DFT results

We ran r²SCAN on CeSc$_4$Al$_5$ in R$\bar{3}$m and found that its net moment is 0.0 μB per atom.
When MgNiFe2Te4 in I-42m is calculated with r²SCAN, the net moment is 0.0 μB per atom.
We ran r²SCAN+rVV10 on BiRhTe$_2$ in P2$_1$/m and found that its net moment is 0.0 μB per atom.
We ran HSE06+D3 on BaSiOTeSe in P2$_1$2$_1$2$_1$ and found that its net moment is 0.0 μB per atom.
When Y4Rh4Si7 in Cm is calculated with r²SCAN, the net moment is 0.0 μB per atom.
We ran r²SCAN+D4 on RhO$_2$H in Pnnm and found that its net moment is 0.0 μB per atom.
We ran r²SCAN+U on K$_4$MnMo$_3$O$_{12}$ in P1 and found that its net moment is 0.0 μB per atom.
We ran r²SCAN+D4 on BOF in Pmn2$_1$ and found that its net moment is 0.0 μB per atom.
When chalcopyrite CuBS$_2$ is calculated with GGA-PBE, the net moment is 0.0 μB per atom.
When Li$_3$Ba$_2$TaN$_4$ in C2/c is calculated with r²SCAN, the net moment is 0.0 μB per atom.
We ran r²SCAN on Th$_3$UO$_8$ in Cmmm (remark: the magnetic order is undecided) and found that its net moment is 0.2 μB per atom.
When RbCd$_2$SnP$_3$ in P4$_2$/mmc is calculated with r²SCAN, the net moment is 0.0 μB per atom.
We ran r²SCAN on RbCd3InO5 in P2/m and found that its net moment is 0.0 μB per atom.
When Tl$_2$CaF$_4$ in Pbam is calculated with r²SCAN, the net moment is 0.0 μB per atom.
When CsPtAs3 in Cmcm is calculated with r²SCAN+rVV10, the net moment is 0.0 μB per atom.
When PbBiFeS$_4$ in Imm2 is calculated with r²SCAN, the net moment is 0.0 μB per atom.
We ran r²SCAN+rVV10 on Li$_4$VBr$_6$F in I$\bar{4}$m2 and found that its net moment is 0.0 μB per atom.
We ran HSE06 on La$_4$N$_2$S$_3$ in Pnnm and found that its net moment is 0.0 μB per atom.
When Sr$_2$Fe$_2$O$_5$ in Pnma is calculated with r²SCAN+U, the net moment is 0.0 μB per atom.
When orthorhombic RuTe$_2$ is calculated with r²SCAN+rVV10, the net moment is 0.0 μB per atom.
We ran r²SCAN+U on Ca$_5$MnO$_6$ in C2/m and found that its net moment is 0.0 μB per atom.
We ran r²SCAN on LiPbBO$_3$ in P3 and found that its net moment is 0.0 μB per atom.
When (SBrF$_2$)(BF$_4$) in P2$_1$/m is calculated with r²SCAN+D4, the net moment is 0.0 μB per atom.
When LuCoO$_3$ perovskite in Pnma is calculated with r²SCAN+U, the net moment is 0.0 μB per atom.